Simulation summary

pristine Ru(0001), reaction HfCpCl3 → Hf(C5H5)Cl2* + Cl* (HfCpCl3 = trichloro(cyclopentadienyl)hafnium) at a full inhibitor layer of acetylacetone (enol) (bound by Hacac → C5H7O2* + ½ H2; 2.5 per nm²), cell footprint 1.57 nm²; r²SCAN+rVV10 (remark: not checked against measurements; the inhibitors move aside, over an unknown barrier; the top may be a constrained point on the way into the layer); transition-state energy relative to the separated reactants 0.40 eV; E_TS(inhibited) − E_TS(uninhibited), each at its best site 3.29 eV
bare W(110), H2O adsorbed on a full inhibitor layer of ethanol (bound by EtOH → C2H5O* + ½ H2; 6.7 per nm²), 1.48 nm² cell; transition-state theory on r²SCAN+rVV10 (remark: this method missed its lab check on layers' densities and losses; includes a rearrangement of the surface); E_a(molecular desorption, 250 °C) in the Arrhenius rate law 0.49 eV; log10 of the pre-exponential factor for molecular desorption in s⁻¹ at 250 °C 17.1; base-10 logarithm of the rate constant for desorption of the intact molecule in s⁻¹ at 150 °C 11.2; base-10 logarithm of the rate constant for desorption of the intact molecule in s⁻¹ at 250 °C 12.4
amorphous indium gallium zinc oxide with an atomic ratio of In:Ga:Zn = 2:1:2, In atom (with a share of the trapped electrons; neighbours O at 2.10, 2.24, 2.32, 2.39 and 2.43 Å; nearest metal In at 2.83 Å; 2.41 Å from the defect) at interstitial H (charge -1; as a hydroxyl; nearest metals Ga at 2.3 Å, In at 2.4 Å, In at 2.6 Å, Zn at 2.7 Å and In at 2.9 Å); r2SCAN meta-GGA (remark: such values missed their lab check, which had only other elements; a learned potential made the glass; metals trap two of the electrons, and in HSE06 such forms are almost never as stable as charge +1); ¹¹⁵In quadrupolar coupling constant C_Q -292 MHz; quadrupole asymmetry parameter η 0.29
MoBr3 in #193; rev-vdW-DF2 (remark: has imaginary modes; open d shells are described poorly without a U); highest phonon wavenumber, LO-TO splitting not included 251 cm^-1; zero-point vibrational energy 0.024 eV/atom; vibrational contribution to the molar entropy at 298 K, per mole of formula units 166.9 J/(mol K)
TiAl3 in #139, Mg diffusing by the vacancy mechanism, replacing aluminum, with an aluminum-site vacancy as its partner; PBEsol on r²SCAN geometries (remark: not checked against measurements; an upper bound; activation energies built on it missed their lab check); migration barrier within the (001) plane 1.20 eV; upper bound on the 3D migration barrier 1.71 eV; highest saddle-point energy for solute jumps, relative to the most stable solute–vacancy pair 0.92 eV
pristine anatase TiO2(001), etch step *TiF + HF(g) → *TiF-F + H (on 1 OH) (HF splitting its H-F bond; once the site has reacted with 1 HF), simulation cell with a 1.28 nm² cross-section parallel to the surface; rev-vdW-DF2//r²SCAN+rVV10 (remark: not checked against measurements); binding energy of the reactant on the surface before reaction (negative if bound) -0.60 eV; reaction energy from the separated reactants to the product -0.79 eV
diamond cubic Si in Fd-3m, Ni on Si's site, net spin 1 μB at charge +1 and 0 μB at charge 0; r2SCAN meta-GGA (remark: the spin is unsure; this method missed its lab check); donor level (+/0) above E_v 0.08 eV; donor level (+/0) below E_c 0.69 eV [experiment: Si (Fd-3m): defect level above the valence band 0.14 eV (single crystal, for Ni, donor), defect level above the valence band 0.17 eV (single crystal, for Ni, donor, substitutional, DLTS)]
gas-phase dissociation c-C5HF7⁻ → C5F7 (SMILES FC1=[C]C(F)(F)C(F)(F)C1(F)F) + H⁻, parent molecule: 1,3,3,4,4,5,5-heptafluorocyclopentene; ωB97M-V//ωB97X-D3(BJ) (remark: not checked against measurements); energy of dissociation at 0 K 4.97 eV
OH-covered amorphous SiO2 (4.1 nm⁻²), etch step (*O)3SiF + HF(g) → (*O)2SiF2 + *OH (HF breaking the Si-O back bond, with a neighbouring group of the surface as the proton's relay), starting geometry around one Si atom: Si-F bond of 1.58 Å, Si-O bonds of 1.60, 1.61 and 1.63 Å, in a cell of 1.45 nm²; r²SCAN+rVV10 (remark: one patch of a glass that a learned potential made; one site of one small amorphous model; the reference surface relaxed to a lower form; the surface is metastable, as it has a lower form); QTAIM charge of the reacting Si atom in the transition state 3.37 e; QTAIM charge of the reacting F atom in the transition state -0.86 e
Rh in Fm-3m, P on Rh's site; DFT (PBEsol) (remark: this method missed its lab check); V_rel -1.7 Å3; dE_f/dε for biaxial strain in the (111) plane, tension positive 47 meV/%; dE_f/dε (uniaxial stress ∥ [100], tensile ε > 0) 12 meV/%
the reaction AlH3Cl* + IrCl2* → AlH2Cl* + IrHCl2* on Ir(111); optB88-vdW//rev-vdW-DF2 (remark: the same calculation in rev-vdW-DF2 missed its lab check; a bond is so stretched that an adsorbate may be little more than its pieces; the barrier may be far too high, as the path may not begin at the reactant's lowest pose; only an estimate, as no saddle converged); ΔE‡ from the separately adsorbed reactants 0.46 eV
a-Ga-Zn-O (cation ratio Ga:Zn = 5:1), O atom (bonded to 2 Ga and 1 Zn at 1.84 to 2.03 Å) (the higher in coupling of 2 such), undefected host, quenched structure no. 2; r²SCAN with semicore states (remark: such values missed their lab check; a learned potential made the glass; the sign means little, as η is near 1); ¹⁷O quadrupole coupling C_Q (eQV_zz/h) 2.32 MHz
H-covered Ge(110), reaction SiH2Cl2(g) + H* → SiH2Cl* + HCl(g) (exchange with a surface group; the two bonds swap partners) at a surface Ge atom, 1.36 nm² cell; transition-state theory on rev-vdW-DF2//r²SCAN+rVV10 (remark: not checked against measurements); log10(rate/s⁻¹) per free site from the gas at 1 Torr, 300 °C -13.5; log10(rate/s⁻¹) per free site from the gas at 1 Torr, 400 °C -11.2; log10(rate/s⁻¹) per free site from the gas at 1 Torr, 500 °C -9.4; common logarithm of the rate constant in s⁻¹ for the adsorbed reactant to cross the barrier at 300 °C -4.6; common logarithm of the rate constant in s⁻¹ for the adsorbed reactant to cross the barrier at 400 °C -2.1; common logarithm of the rate constant in s⁻¹ for the adsorbed reactant to cross the barrier at 500 °C -0.2
the reaction CHCHCHCHC* → CHCHCHCH* + C* on Si-terminated tetragonal MoSi2(112); optB88-vdW//rev-vdW-DF2 (remark: the same calculation in rev-vdW-DF2 missed its lab check; the surface itself rearranges; the barrier may be too low, as DFT didn't follow the whole path; the saddle is mainly another motion than the bond's breaking); forward activation barrier from the adsorbed reactant 2.30 eV
Cl_O in amorphous Ga-Zn oxide (Ga:Zn = 2:1), for E_F at the conduction band minimum and ½Cl2 and ½O2 reservoirs, at the oxygen site formerly bound to gallium at 1.84, 1.86 and 1.87 Å; HSE06 hybrid DFT (remark: a learned potential made the glass; not checked against measurements; one site in one model; the ion has left its site, so it's more like an interstitial near a neutral vacancy); energy required to form the defect in charge state -1 2.55 eV
the gas-phase dissociative electron attachment e⁻ + RuCl2Br2 → RuCl2Br⁻ + Br; r²SCAN-D4//ωB97X-D3(BJ) (remark: not checked against measurements); thermochemical threshold at 0 K -1.22 eV
*NH2 + *O → *NH + *OH on the mixed Al/Sc-terminated Al3Sc(111) surface; RPBE//rev-vdW-DF2; ΔE‡ from the separately adsorbed reactants 1.09 eV
rutile SnO2 in #136, Nb replacing Sn neighboring a missing Sn atom, charge -3, atom: Nb with 6 O at 1.82 to 2.17 Å, part of the defect; HSE06 ΔSCF on r²SCAN geometries (remark: such values missed their lab check, which had only other elements); Nb 3d core-level shift with respect to Nb_Sn in the +1 charge state -2.32 eV
amorphous Al2O3 with 7.2×10¹⁴ OH/cm², reaction [C2H3O2]* + Hf(NMe2)4 → NMe2* + [C2H3O2]Hf(NMe2)3* (Hf(NMe2)4 = tetrakis(dimethylamido)hafnium) at a full inhibitor layer of acetic acid (bound by AcOH + OH* → C2H3O2* + H2O; 5.4 per nm²), less one molecule per cell,, cell footprint 1.11 nm²; r²SCAN+rVV10 (remark: not checked against measurements; in the adsorbed product the ligand only bridges to the surface; one patch of a glass that a learned potential made; the reference layer relaxed to a lower form; the slab has a lower form); reaction energy to the adsorbed products, relative to the separated reactants -0.69 eV
zinc-blende Si0.5Ge0.5, interstitial Fe atom, an ordered alloy, charge 0, spin 1, about Td symmetry, nucleus: Si with 4 Ge at 2.39 to 2.40 Å, 4.61 Å from the atom with the most spin, mean of 12 alike; HSE06 hybrid DFT (remark: the isotropic part lacks core polarization); isotropic hyperfine interaction with the ²⁹Si nucleus -2.58 MHz; ²⁹Si dipolar hyperfine coupling T (A∥ = a_iso + 2T) -0.40 MHz
polar orthorhombic (Pca21) ZrO2 with Lu on 12.5% of the cation sites and Nb on 12.5% of the cation sites, stress-free, one quasi-random Zr24Lu4Nb4O64 cell; DFT-LDA (remark: not checked against measurements); polycrystalline bulk modulus in the Hill approximation 213 GPa; shear modulus G (VRH) 106 GPa
C in #227, substitutional Hf dopant, charge state 0, 1×10²⁰ defects per cm³; HSE06 (partly with r²SCAN force constants) + T-matrix and Boltzmann transport (remark: the same calculation in r2SCAN missed its lab check; from a small supercell, whose images affect the defect strongly); LTC at room temperature with the defect modelled solely by its mass difference ΔM 526 W/mK; κ_lat at room temperature with the defect modeled as a pure force-constant perturbation 826 W/mK
amorphous InGaZnO4 of low density (5.53 g/cm³), O atom (bonded to 2 In and 1 Ga; to 2 In and 2 Ga without the defect; 3.15 Å from the defect) at interstitial H (charge +1; as a hydroxyl; nearest metals Zn at 2.5 Å, Ga at 2.5 Å, Zn at 2.5 Å, Ga at 2.7 Å and Zn at 3.0 Å); HSE06 on r²SCAN geometries (remark: such values missed their lab check; a learned potential made the glass); ¹⁷O quadrupole coupling C_Q (eQV_zz/h) 4.00 MHz
gas-phase EI fragmentation pathway SnHI3 + e⁻ → SnI3 + H⁺ + 2e⁻; r²SCAN-D4//ωB97X-D3(BJ) (remark: not checked against measurements); thermochemical threshold at 0 K 16.10 eV
gas-phase dissociative electron attachment e⁻ + InMeBr2 → InMeBr + Br⁻; r²SCAN-D4//ωB97X-D3(BJ) (remark: not checked against measurements); thermochemical threshold at 0 K 0.07 eV
amorphous BN (sp²-bonded) containing one interstitial Ga atom, average of the lowest-energy sites of the cells; HSE06 on r²SCAN geometries (remark: not checked against measurements; the glass is a bond-switching model; charge or spin leaves the guest in some cells; an electronic state is unsure; a charge between them is left out, as it didn't stay on the guest; inside a band); transition level (3+/+) above E_v -0.30 eV
reaction Mo((CH3)3CN)2(N(CH3)2)* → Mo((CH3)3CN)(N(CH3)2)* + (CH3)3CN* on Mo(110); rev-vdW-DF2 (remark: the saddle has no imaginary mode on a rigid slab); molybdenum-nitrogen distance in the activated complex (bond being broken) 2.97 Å; net adsorbate charge at the transition state from Bader analysis -1.83 e; change in forward activation energy on including zero-point energy 0.01 eV
beta-Si3N4 in #176, Rh replacing Si, most stable configuration of each charge state; r2SCAN meta-GGA (remark: not checked against measurements); donor level (+/0) above E_v 0.72 eV; pressure coefficient of the (+1/0) charge transition level with respect to the valence band edge 3 meV/GPa; pressure dependence of the (+1/0) level depth below E_C, d(E_C − E_T)/dP 11 meV/GPa
CoSi in P213, free-standing 1.75 nm thick (100) film, 32 atomic layers, both faces Co/Si-terminated and cut 1.32 Å above the next Co/Si layer, 300 K, current along the more conductive in-plane <100> axis; PBEsol on rescaled r²SCAN geometries (remark: not checked against measurements; functionals differ widely on its moments); width-normalised Sharvin conductance G_Sh/W 4.62 G₀/nm; ballistic conductance per unit area 0.204 ×10¹⁵ S/m²; (G_bal/A)/(G_bal/A)_bulk 2.70; bulk-normalized conductivity (CRTA, same τ as bulk) 2.03; ratio of majority-spin to total ballistic conductance 46 %
second transition state for Si–Ge bond cleavage in SiH2(GeH3)-GeH3 (SiGe cluster model) by H3PO4 in aqueous solution, 3 further explicit waters, etchant at 1 mol/L, direct path with no adduct; at this point: H transfer; B3LYP-D4/C-PCM; length of the Si–Ge bond to the leaving group 6.255 Å; imaginary frequency (absolute value) 684 cm^-1
gaseous COBr, name: bromooxocarbon; binary-encounter-Bethe (BEB) theory on Hartree-Fock orbitals with an ωB97M-V threshold (remark: not checked against measurements); Maxwellian EII rate coefficient at kT_e = 2 eV 1.3e-16 m³/s; Maxwellian EII rate coefficient at kT_e = 3 eV 1.2e-15 m³/s; Maxwellian EII rate coefficient at kT_e = 5 eV 8.2e-15 m³/s; Maxwellian EII rate coefficient at kT_e = 10 eV 4.4e-14 m³/s
the gas-phase reaction WHF5 → WF5 + H; a collision-limit estimate on ωB97M(2)//PBE0-D3(BJ) (remark: not checked against measurements); maximum possible log10 k∞ at 200 °C, k∞ in s⁻¹ -5.0; maximum possible log10 k∞ at 300 °C, k∞ in s⁻¹ -1.1; maximum possible log10 k∞ at 400 °C, k∞ in s⁻¹ 1.6